Computed values

DFT-r2SCAN run on intermetallic Ti5PdZn2 (No. 139) finished: D(EF) = 0.91 per eV per atom
DFT-r2SCAN run on Ca2In5Sn (Pbam) finished: Ca 3d contribution to N(EF) in states per eV per Ca atom = 0.39, In 5s contribution to N(EF) in states per eV per In atom = 0.10, In 5p contribution to N(EF) in states per eV per In atom = 0.34, Sn 5s contribution to N(EF) in states per eV per Sn atom = 0.087, Sn 5p contribution to N(EF) in states per eV per Sn atom = 0.38